Q: What does ωB97M-V without VV10//ωB97X-D3(BJ) give for gaseous GaMe2(OH2) (name: aquadimethylgallium) (remark: not checked against measurements)?
A: The mean static electronic polarizability is 12.0 Å³.

Task: estimate the RPBE//r2SCAN+rVV10 result for the etch reaction AlF3(s) + 3 H2(g) → AlH3(g) + 3 HF(g) of solid AlF₃ (R-3c) (remark: only r2SCAN+rVV10 has a lab check's verdict).
Answer: overall reaction energy per atom removed 6.61 eV

Q: What does ωB97M-V/C-PCM//B3LYP-D4 with no outer waters and a literature proton hydration energy give for the formation of [MoO₂(C₄H₃O₆)(OH)(H₂O)]²⁻(aq) and H⁺(aq) from [MoO₂(C₄H₄O₆)(OH)(H₂O)]⁻(aq) (ligand, in any protonation state: L-tartrate) (remark: the same calculation in ωB97M-V/SMD missed its lab check)?
A: The pKa at 25 °C is 3.6.

Q: What does HISS give for the point defect Irᵢ in GaAs (spin magnetic moments of 2 and 1 μB in charge states +1 and 0, respectively, metastable in charge state +1) (remark: the spin is unsure; such values missed their lab check)?
A: The vertical emission energy if radiative (electron capture at charge +1) is 0.90 eV, the vertical photoionization energy (electron release from charge 0) is 1.55 eV, the vertical emission energy if radiative (hole capture at charge 0) is 0.17 eV and the vertical photoionization energy (hole release from charge +1) is 0.81 eV.

Q: What does r2SCAN with half a core hole give for an O atom (neighbours Zn at 1.89 Å (which has 3 O), Zn at 2.05 Å (5 O), Zn at 2.06 Å (4 O), Zn at 2.15 Å (4 O); 2.86 Å from the defect) at an O vacancy (charge 0; the missing O was bonded to 4 Zn; nearest metals Zn at 1.7 Å, Zn at 1.8 Å, Zn at 2.0 Å, Zn at 2.1 Å and Zn at 2.8 Å) in In-Ga-Zn oxide (amorphous, 1:1:4 metal atomic ratio) (broadened by 1 eV, energy scale aligned to the experimental peak of ZnO) (remark: such values missed their lab check; a learned potential made the glass)?
A: The onset of the O K-edge absorption (where the cross-section reaches 0.25 Mb) is 531.24 eV, the centroid of the O K-edge absorption (over 528 to 548 eV) is 538.54 eV, the peak energy of the O K-edge absorption (1st of 4 peaks) is 533.6 eV, the peak energy of the O K-edge absorption (2nd of 4 peaks) is 536.2 eV, the peak energy of the O K-edge absorption (3rd of 4 peaks) is 539.0 eV and the peak energy of the O K-edge absorption (4th of 4 peaks) is 544.7 eV.

Task: estimate the r2SCAN-D4//ωB97X-D3(BJ) result for the gas-phase reaction Si(CH3)2(N(CH3)2)2 + Si(NH2)4 → Si(CH3)2(N(CH3)2)(NHSi(NH2)3) + HN(CH3)2 (second reactant: a molecular model of an amino group; surface modeled: silicon nitride) (remark: not checked against measurements).
Answer: reaction enthalpy at 298 K -16.0 kJ/mol

Task: estimate the DFT-LDA result for wurtzite-type ZnO containing 4.17 at.% substitutional sulfur on an anion basis (Zn₄₈O₄₆S₂ periodic cell, no epitaxial constraint, relaxed lattice) (remark: the same calculation in r2SCAN+rVV10 missed its lab check).
Answer: optical permittivity perpendicular to c 5.12 and optical permittivity along c 5.23

Q: What does r2SCAN+rVV10 give for the etch step (*NH)2(*O)Si(OH) + HCl(g) → (*NH)2(*O)SiCl + H2O(g) (HCl replacing OH) on amorphous Si2N2O with 1.7 NH2, 3.4 OH and 3.4 NH per nm² (at the Si that starts bonded to O at 1.62, O at 1.66, N at 1.70 and N at 1.73 Å, whose 1.62 Å bond breaks, 1.18 nm² cell) (remark: one patch of a glass that a learned potential made; one site of one small amorphous model; the surface is metastable, as it has a lower form)?
A: The Si-Cl distance at the transition state (a bond that the reaction forms) is 2.20 Å, the O-H distance at the transition state (a bond that the reaction forms) is 0.97 Å, the Cl-H distance at the transition state (a bond that the reaction breaks) is 2.23 Å and the Si-O distance at the transition state (a bond that the reaction breaks) is 2.41 Å.

Q: What does r2SCAN+rVV10 give for trichloro(cyclopentadienyl)hafnium adsorbed on methylated a-SiO₂ representing SiOCH, with surface densities of 2.8 nm⁻² for Si-CH₃ and 1.4 nm⁻² for OH (slab cell with a surface area of 1.45 nm²) (remark: not checked against measurements; one patch of a glass that a learned potential made; the slab may have a lower form)?
A: The molecular adsorption energy (negative if bound) is -0.79 eV.

Task: estimate the r2SCAN+rVV10 result for ZrO₂ (polar orthorhombic Pca2₁) doped with Ni on 9.38% of the cation sublattice and charge-balanced by vacancies on 4.69% of O sites (zero stress, single Zr₂₉Ni₃O₆₁ SQS, homogeneous polarization switching via Pbcm, O ions crossing the cation planes).
Answer: volume per cation site (at the transition state) 32.96 Å³ and calculated band gap (at the transition state) 2.32 eV

Q: What does r2SCAN+rVV10 give for pseudomorphic Mo/TaC(100) with a clean substrate surface (2 ML thick)?
A: The work function is 3.99 eV, the shortest distance from the first layer to substrate C is 2.10 Å, the Bader charge per atom of the first layer is 0.21 e, the magnitude of the top layer's Hirshfeld spin moment per atom is 0.47 μB and the top layer's d-band centre relative to the Fermi level is -0.01 eV.

Task: estimate the HSE06 on r2SCAN geometries result for Moᵢ migration in HfN (Fm3̄m) (remark: not checked against measurements; a hybrid on so coarse a k-mesh is unreliable in a metal).
Answer: migration barrier (in all three dimensions) 1.62 eV

Q: What does transition-state theory on optB88-vdW//r2SCAN+rVV10 give for the reaction O-H* + SiPh(OMe)3 → O-SiPh(OMe)2* + MeOH (SiPh(OMe)3 = trimethoxy(phenyl)silane) on amorphous Al2O3 with 7.2 OH per nm² (2.22 nm² cell, gas at 10 Pa) (remark: not checked against measurements; one patch of a glass that a learned potential made; the slab has a lower form; with estimated vibrations)?
A: The Arrhenius activation energy of desorption of the gaseous product (250 °C) is 0.74 eV and the log10 of the rate constant of desorption of the gaseous product in s⁻¹ (250 °C) is 9.4.

Q: What does LAK on r2SCAN geometries give for an O atom (bonded to 4 Ga; 2.88 Å from the defect) at an O vacancy holding one H (charge -1; as H on metal; the missing O was bonded to 3 Ga; nearest metals Ga at 1.8 Å, Ga at 2.2 Å, Ga at 2.4 Å, Ga at 2.8 Å and Zn at 3.2 Å) in In-Ga-Zn oxide (amorphous, 1:4:1 metal atomic ratio) (remark: such values missed their lab check; a learned potential made the glass; it may ionize in a larger cell; metals trap two of the electrons, and in HSE06 such forms are almost never as stable as charge +1)?
A: The quadrupole coupling C_Q of ¹⁷O is 2.55 MHz.

Q: What does PBE0-D3(BJ)//ωB97X-D3(BJ) give for the homogeneous gas reaction SiH₃Cl + H → SiH₃ + HCl (abstraction by H) (remark: the same calculation in ωB97M-V missed its lab check on activation energies; a lower saddle may exist)?
A: The activation enthalpy at 298 K (from separated reactants, doublet path) is 60.7 kJ/mol.

Q: What does DFT (PBEsol) give for polar orthorhombic (Pca21) HfO2 with La on 6.25% of the cation sites and F on 3.12% of the anion sites (stress-free, one quasi-random Hf30La2O62F2 cell) (remark: not checked against measurements)?
A: The lattice constant a is 5.266 Å, the lattice constant b is 5.062 Å and the lattice constant c is 5.090 Å.

Q: What does CCSD(T)//ωB97X-D3(BJ) give for the reaction TaF₃(NH₂)(g) + e⁻ → TaF₃⁻(g) + NH₂(g) (remark: not checked against measurements)?
A: The thermochemical threshold energy at 0 K is 2.84 eV.

Q: What does scalar-relativistic PBE0 give for the isolated neutral S–Co diatomic system (lowest state found, E(AB) − E(A) − E(B)) (remark: not checked against measurements)?
A: The interaction energy (0.5 Å apart) is 835.0 eV, the interaction energy (0.6 Å apart) is 482.2 eV, the interaction energy (0.7 Å apart) is 274.3 eV, the interaction energy (0.8 Å apart) is 153.7 eV, the interaction energy (0.9 Å apart) is 89.19 eV and the interaction energy (1 Å apart) is 53.78 eV.

Q: What does r2SCAN+rVV10 give for initially bare amorphous HfO2, after adsorbing 10.0 HBr per nm² (1.20 nm² cell) (remark: a rebuilt layer, which a real surface needn't reach; from a provisional projection; one patch of a glass that a learned potential made)?
A: The mean H-O ICOHP (added H bonded to 1 O) is -8.51 eV and the mean H-O bond order ICOBI (added H bonded to 1 O) is 0.69.

Task: estimate the DFT (PBEsol) result for the point defect Sb_P in GaP (uncharged).
Answer: on-site force constant of Sb (in any direction) 12.2 eV/Å²

Q: What does r2SCAN-D4/SMD//B3LYP-D4 give for aqueous-phase Si-N cleavage by HF + AcOH in Si(OH)₃-N(SiH₃)₂ (SiN cluster model) (3 more waters included explicitly, 1 mol dm⁻³ etchant with its components already associated, proceeds associatively, not by the lowest path found) (remark: this method missed its lab check; ωB97M-V's Si-N barriers are far below those from measured etch rates)?
A: The Gibbs energy barrier at 25 °C (largest rise from the reactants or any minimum reached first) is 60.5 kJ/mol.

Q: What does HSE06 hybrid DFT give for the P21/c monoclinic phase of HfO₂ with Y dopants on 12.5% of cation sites and Nb co-dopants on 12.5% (fully relaxed Hf₂₄Y₄Nb₄O₆₄ supercell, one special quasi-random structure)?
A: The mean static permittivity (at fixed strain) is 18.9, the lowest principal static permittivity (at fixed strain) is 15.5, the middle principal static permittivity (at fixed strain) is 19.4 and the highest principal static permittivity (at fixed strain) is 21.7.

Q: What does ωB97M-V//ωB97X-D3(BJ) give for the gas-phase dissociative electron attachment e⁻ + HfCpH2 → HfCpH + H⁻ (remark: not checked against measurements; a ground state's spin is unsure; spin-contaminated; a structure keeps a stray imaginary mode)?
A: The thermochemical threshold energy at 0 K is 2.34 eV.

Task: estimate the HISS result for the point defect N_O in ZnO (spin state with total moment 2 μB for defect charge +1 and 1 μB for defect charge 0) (remark: one charge is never the lowest (negative U); from an extrapolated curve; such barriers missed their lab check, and real ones can be far lower).
Answer: classical capture barrier from the configuration-coordinate curves (electron capture at charge +1) 0.31 eV

Task: estimate the r2SCAN with HSE06 band edges result for the point defect Mn_Ga in GaN (remark: this method missed its lab check).
Answer: highest stable charge 2 e and lowest stable charge -1 e

Q: What does CCSD(T)//ωB97X-D3(BJ) give for the reaction AlH₂(NH₃)(g) + e⁻ → AlH₂⁻(g) + NH₃(g) (remark: not checked against measurements)?
A: The thermochemical threshold energy at 0 K is -0.13 eV.

Q: What does ωB97M-V//ωB97X-D3(BJ) give for the gas-phase dissociative ionization e⁻ + Hf(CF3)(OMe)3 → Hf(CF3)(OMe)2⁺ (rearranged) + OCH3 + 2 e⁻ (remark: not checked against measurements)?
A: The thermochemical threshold energy at 0 K is 10.19 eV.

Task: estimate the harmonic transition-state theory on rev-vdW-DF2 result for the reaction H2O* + O* → 2 OH* on Sc/Si-terminated ScSi(010) (axes c < a < b) (remark: this method missed its lab check on barriers).
Answer: log10 of the backward rate constant in s⁻¹ (300 °C, per site at unit coverages) 3.4

Task: estimate the r2SCAN meta-GGA result for a Ga atom (neighbours O at 1.88, 1.92, 1.93 and 1.96 Å; nearest metal Ga at 2.87 Å; 1.7 Å from the defect) at an O vacancy (charge +1; the missing O was bonded to 2 Ga and 1 Zn; nearest metals Ga at 1.7 Å, Ga at 1.7 Å, Zn at 2.6 Å, Ga at 3.3 Å and Zn at 3.5 Å) in In-Ga-Zn oxide (amorphous, 1:3:2 metal atomic ratio) (remark: a learned potential made the glass; this form is never the stable one in HSE06).
Answer: net s spin on the atom (in its PAW sphere) 0.017 electrons, net p spin on the atom (in its PAW sphere) 0.021 electrons and net d spin on the atom (in its PAW sphere) 0.011 electrons

Q: What does r2SCAN meta-GGA give for a Zn atom (neighbours O at 1.94, 1.99, 2.01 and 2.02 Å; nearest metal Zn at 2.92 Å; 2.48 Å from the defect) at interstitial H (charge 0; as H on metal; nearest metals Zn at 1.8 Å, Zn at 1.8 Å, Zn at 2.5 Å, Zn at 2.6 Å and Ga at 2.8 Å) in InGaZnO₄ in a low-density amorphous state at 5.53 g/cm³ (remark: a learned potential made the glass; the structure isn't a minimum in HSE06; this form is never the stable one in HSE06)?
A: The net s spin on the atom (in its PAW sphere) is -0.002 electrons, the net p spin on the atom (in its PAW sphere) is -0.002 electrons and the net d spin on the atom (in its PAW sphere) is 0.004 electrons.

Q: What does r2SCAN+rVV10 give for the added Hf atom (originally bonded to 6 F) carrying 3 hfac (the surface has 3 F fewer) on HfF₄(100) with one added HfF₄ unit (A = 1.52 nm² per surface cell) (remark: a state may be metastable; crowded by its periodic images)?
A: The Bader charge of the Hf atom is 2.90 e, the total Bader charge of the ligands is -2.03 e, the outward displacement of the Hf atom is 0.17 Å, the length of the Hf atom's shortest bond to the surface is 2.06 Å and the number of the Hf atom's remaining bonds to the surface is 4.

Q: What does TASK give for defect complex of an oxygen vacancy and an added hydrogen atom near the a-Al₂O₃/a-InGaZnO₄ heterointerface (2.4 angstroms inside the InGaZnO₄ (amorphous) from interface 1) (remark: one site in one model; one charge is only metastable; the glass itself may hold the carrier; the passivant doesn't stay bonded at the defect; its depth differs with its charge; the same calculation in HSE06 missed its lab check)?
A: The transition level above valence band of amorphous InGaZnO4 (+2/+1) is -0.64 eV.